Computed values

PBEsol run on bare Si(001) slab with the (2×1) reconstruction, band of the Si-P stretch of PH2 bonded to Si (mixed with the skeletal bend at Si bonded to C, P and two Si; skeletal bend at CH bonded to three Si; one mode per cell) at the reacting site after the step PH3(g) → PH2* + H* (at the two atoms of one dimer (bare Si and bare C)), simulation cell of 2.4 nm² (remark: the product may have lower forms; less sure, as it couples to atoms that were held) finished: harmonic wavenumber = 474 cm^-1
PBEsol run on (101)-oriented alpha-cristobalite SiO2 with 4.9 surface NH2 sites per nm², band of the bend of NH bonded to Hf and Si (one mode per cell) at the reacting site after the step N-H* + HfCl4 → N-HfCl3* + HCl, simulation cell of 1.6 nm² (remark: such values missed their lab check in r2SCAN+rVV10; one of several forms of this termination; the product may have lower forms) finished: harmonic wavenumber = 1075 cm^-1